{"compound": "Hf2TiSe4S2", "space_group": "C2/m", "method": "r2SCAN+D3(BJ)", "remark": "doubtful: the cell and its end members may not have kept one structure", "alloy formation enthalpy from the C2/m parent compounds Hf2TiS6 and Hf2TiSe6 [meV per atom]": -4.099}